[PBEsol] (0001) surface of α-quartz SiO2 bearing 9.7 geminal silanols per nm², band of the antisymmetric Si-O stretch of O bonded to two Si (one mode per cell) at the reacting site after the step O-H* + SiMe3(NMe2) → O-SiMe3* + HNMe2, 1.4 nm² cell (remark: the product may have lower forms): mean length of the stretching bonds = 1.658 Å